[rev-vdW-DF2] HfZrSe2Te2 (P-3m1), neutral Zr-on-Hf antisite, 24-atom cell, from the pure elements: energy of formation = -0.2 eV
[MACE-MPA-0 (machine-learned potential)] TiMoS2Se2 (P3m1), neutral S vacancy (next to 3 Ti), 24-atom cell, from the pure elements (remark: doubtful: it includes the strain energy of another functional's geometry): energy of formation = 2.1 eV
[SevenNet-l3i5 (machine-learned potential)] In5AlN6 (P3m1), neutral N vacancy (VN) (site 5 of 6), 36-site supercell, all Δμ = 0 relative to the elemental phases: energy of formation = 1.7 eV
[DFT-r2SCAN] reidite (ZrSiO4), neutral Zr vacancy (VZr), 24-site supercell, all Δμ = 0 relative to the elemental phases: energy of formation = 18.0 eV